Simulation summary

The etch reaction ZrO2(s) + 4 iPrOH(g) → Zr(OiPr)4(g) + 2 H2O(g) of bulk solid phase of ZrO2 (P21/c) was studied in HSE06-D3(BJ)//r²SCAN+rVV10 (remark: only r2SCAN+rVV10 has a lab check's verdict; the last uptake includes an O atom's return to its site), where its ΔE_rxn per atom removed (overall reaction) equals 1.74 eV.
The reaction Hf* + 4 F* + 4 Si(CH3)3(OCH3)(g) → Hf vacancy + Hf(OCH3)4(g) + 4 SiF(CH3)3(g) at a top Hf atom (originally bonded to 6 F) on HfF4 (amorphous) (1.39 nm² cell) was studied in r²SCAN+rVV10 (remark: this method missed its lab check on which materials etch; one site of one small amorphous model), where its ΔE_rxn per atom removed (overall reaction) equals 2.69 eV.
The etch reaction LiF(s) + CH3COOH(g) → Li(CH3COO)(g) + HF(g) of bulk LiF (Fm-3m) was studied in RPBE//r²SCAN+rVV10 (remark: only r2SCAN+rVV10 has a lab check's verdict), where its ΔE_rxn per atom removed (overall reaction) equals 2.03 eV.
The reaction Cd* + 2 F* + SiH4(g) → Cd vacancy + CdHF(g) + SiH3F(g) at a top Cd atom (originally bonded to 7 F) on CdF2(111) (1.50 nm² cell) was studied in ωB97M-V//r²SCAN+rVV10 (remark: r2SCAN+rVV10 missed its lab check on which materials etch), where its ΔE_rxn per atom removed (overall reaction) equals 3.51 eV.